PBE0-D3(BJ)/SMD//B3LYP-D4 gives the aqueous cleavage of the Si-O bond of Si(OH)2-O in the ring Si(OH)2O(SiH2O) (a cluster model of strained SiO2) by water (helped by H3PO4) (3 further explicit waters, etchant at 1 mol/L, associative path) (remark: this method missed its lab check) a Gibbs free energy of activation ΔG‡ at 25 °C for the greatest climb from the reactants or any previously reached minimum of 34.5 kJ mol⁻¹ and a log10 of the Eyring rate constant per bond (s⁻¹) at 25 °C and 1 M etchant of 6.8.